Formula, System, Method, Remark, Energy relative to AbC AbA stacking [meV per unit cell], van der Waals gap (distance between facing atomic planes) [Å], Potential step (top vacuum minus bottom vacuum) [mV], Rigid-layer shear (C) mode frequency [cm⁻¹], Layer-breathing mode (LBM) frequency for rigid layers [cm⁻¹], Interlayer electron transfer (bottom to top) [×10¹² cm⁻²]
parallel bilayer of H-WTe2 on ZrS2 in AbC BcB stacking, "sites labeled bottom to top, uppercase for anions and lowercase for cations, strained to the same lattice parameter", r²SCAN+rVV10, "not checked against measurements; rough, as the gap is nearly or fully closed", 10.88, 3.320, 440.1, 13.9, 31.4, -12.92
parallel bilayer of H-WTe2 on SnS2 in AbC BcB stacking, "sites labeled bottom to top, uppercase for anions and lowercase for cations, strained to the same lattice parameter", r²SCAN+rVV10, "not checked against measurements; rough, as the gap is nearly or fully closed", -12.84, 3.273, 174.5, 17.5, 28.2, -6.50